[LAK on r2SCAN geometries] amorphous indium zinc oxide with an atomic In:Zn ratio of 1:1, Zn atom (bonded to 4 O at 1.90 to 2.16 Å), pristine structure from quench run 2 (remark: such values missed their lab check; a learned potential made the glass): quadrupole coupling C_Q of ⁶⁷Zn = 35.5 MHz
[transition-state theory on r2SCAN+rVV10] bare Cu(111), reaction HfCp(NMe2)3 → Hf(C5H5)(NMe2)2* + NMe2* (HfCp(NMe2)3 = (cyclopentadienyl)tris(dimethylamido)hafnium) at a full inhibitor layer of pyridine (bound by pyridine → C5H4N* + ½ H2; 4.7 per nm²), less one molecule per cell,, 1.48 nm² cell, gas at 10 Pa (remark: not checked against measurements; from a constrained structure, not a true saddle; the final products' energy is unknown; with estimated vibrations): log10 of the net rate per site in s⁻¹, ignoring competing reactions (150 °C) = -32.5, log10 of the net rate per site in s⁻¹, ignoring competing reactions (250 °C) = -27.3, log10 of the net rate per site in s⁻¹, ignoring competing reactions (350 °C) = -23.8
[HSE06 ΔSCF on r2SCAN+rVV10 geometries] amorphous InGaZnO₄ surface at a coverage of 6.9 OH per nm², F atom (bonded to C; one of 2 alike) of intact adsorbed CF2, adsorbate coverage of 0.86 per nm² (remark: its lab check passed, but had no case like this; one small patch, and a learned potential made the glass; the surface is metastable, as it has a lower form; a bond of the surface opens): core-level F 1s binding energy (from the vacuum level of the adsorbate-free surface, calibrated to one measured line) = 691.30 eV
[r2SCAN with HSE06 band edges] wurtzite AlN in P6₃mc, Pd_Al center (remark: less sure for a partly filled d or f shell; the host's gap may be too narrow): transition level above valence band (-1/-2) = 3.75 eV, transition level below conduction band (-1/-2) = 1.85 eV